otherwise H-covered 4H-SiC(11-20), reaction SiCl3CH3(g) → SiCl2CH3* + Cl* (dissociative adsorption; SiCl2CH3 goes to the C atom and Cl to the Si atom) at two bonded surface atoms (bare Si and bare C), 1.07 nm² cell / transition-state theory on rev-vdW-DF2//r2SCAN+rVV10 (remark: r2SCAN+rVV10 missed its lab check on barriers) / decadic logarithm of the rate of passage over the barrier (s⁻¹ per empty site) starting from gas at 1 Torr and 1100 °C 0.9 / decadic logarithm of the rate of passage over the barrier (s⁻¹ per empty site) starting from gas at 1 Torr and 1350 °C 0.9 / decadic logarithm of the rate of passage over the barrier (s⁻¹ per empty site) starting from gas at 1 Torr and 1600 °C 0.9 / log10 of the first-order rate constant in s⁻¹ for barrier crossing from the adsorbed state at 1100 °C 9.7 / log10 of the first-order rate constant in s⁻¹ for barrier crossing from the adsorbed state at 1350 °C 10.0 / log10 of the first-order rate constant in s⁻¹ for barrier crossing from the adsorbed state at 1600 °C 10.2
a-InGaZnO4 terminated by OH at an areal density of 6.9 nm⁻², band of the O-H stretch of weakly hydrogen-bonded OH bonded to Ga and W (one mode per cell) at the reacting site after the step O-WF5* + H2O → O-WF4(OH)* + HF (earlier: WF6 binds at O-H and loses F as HF), slab model with a cell area of 1.2 nm² / rev-vdW-DF2 (remark: one small patch, and a learned potential made the glass; the product may have lower forms) / mean bond distance of the stretching bonds 0.981 Å
clean (101)-oriented anatase-type TiO2 surface, O atom (bonded to C; one of 4 alike) of intact adsorbed W(CO)6, surface coverage 0.86 nm⁻² / r2SCAN ΔSCF on r2SCAN+rVV10 geometries (remark: its lab check passed, but had no case like this) / O 1s binding energy (referenced to the vacuum level of the adsorbate-free surface, calibrated to one measured line) 539.46 eV / O 1s chemical shift referenced to the substrate's own O 1s line 3.88 eV / initial-state term of ΔEB(O 1s) relative to the substrate line 2.69 eV / final-state component of the O 1s CLS (referenced to the substrate line) 1.19 eV
interstitial O near the SiO2/GaN interfaces on both polar faces, 5.1 Å into the GaN from interface 2, the N face, (000-1), of GaN against SiO2, bonded to 4 Ga at charge +2, bonded to 3 Ga at charge -2 / r²SCAN (remark: one site in one model; the same calculation in HSE06 missed its lab check) / effective Hubbard correlation energy U of the defect at charge -1 -1.04 eV